DFT results

SnMoPtSe6 (space group Cm) by rev-vdW-DF2 (remark: doubtful: the cell and its end members may not have kept one structure) -> Sn2PtSe6–Mo2PtSe6 mixing energy (C2/m endmembers as reference) 109.5 meV atom⁻¹